Calculated properties

intermetallic Nb₅In (P6̄2m, No. 189)
functional: optB86b-vdW
D(E) averaged from about 0.2 eV below to about 0.2 eV above E_F: 1.309 states/eV per atom

Ti2TaW5 (C2/m), +4.5% biaxial strain in the (001) plane
functional: r2SCAN+SOC
D(E) averaged from about 0.2 eV below to about 0.2 eV above E_F: 0.794 states/eV per atom
elastic strain energy: 59.57 meV/atom
mean in-plane normal stress in the tension-positive convention: 13.49 GPa

silver boride (Ag₂B) (P3̄m1, No. 164)
functional: SCAN+rVV10
D(E) averaged from about 0.2 eV below to about 0.2 eV above E_F: 0.247 states/eV per atom

NaCO₃ (R3̄c, No. 167)
functional: MS2
D(E) averaged from about 0.2 eV below to about 0.2 eV above E_F: 0.825 states/eV per atom

intermetallic IrIn₂ (I4/mcm, No. 140)
functional: vdW-DF-cx
remark: doubtful
D(E) averaged from about 0.2 eV below to about 0.2 eV above E_F: 0.530 states/eV per atom

intermetallic TaIr₂Ni (P4/mmm, No. 123)
functional: r²SCAN
D(E) averaged from about 0.2 eV below to about 0.2 eV above E_F: 0.768 states/eV per atom
average band velocity magnitude at E_F: 2.971 10⁵ m/s

lutetium carbide (LuC₈) (P6/mmm, No. 191)
functional: r2SCAN+rVV10
D(E) averaged from about 0.2 eV below to about 0.2 eV above E_F: 0.177 states/eV per atom

intermetallic Hf₂MnVPt₄ (Cmmm, No. 65), lattice fixed to that of Mo₂MnVPt₄
functional: r²SCAN
D(E) averaged from about 0.2 eV below to about 0.2 eV above E_F: 0.525 states/eV per atom
spin polarization near the Fermi level: -17.25 %
highest spin magnetic moment among all atomic sites: 3.693 μ_B